DFT results

| formula | system | method | remark | decades of uptake selectivity, TiN(100) over SiO2, at 150 °C | decades of uptake selectivity, TiN(100) over SiO2, at 250 °C |
|---|---|---|---|---|---|
| TiN(100) (bare) versus OH-terminated a-SiO2 at 4.1 per nm² | initial uptake of (2,4-dimethylpentadienyl)(ethylcyclopentadienyl)ruthenium after the inhibitor bis(dimethylamino)dimethylsilane (100 Pa; a layer with a one-molecule gap in each cell wherever it stays), precursor pressure at the surface 10 Pa | transition-state theory on r2SCAN+rVV10 (no better than guessing on published processes) | this method missed its lab check on sticking probabilities; first steps on ideal surfaces, not a film's selectivity; one patch of a glass that a learned potential made; the slab has a lower form; this approach missed its lab check on selectivity; uptake on SiO2 is rough; uptake on TiN(100) is rough | -8.1 | -7.8 |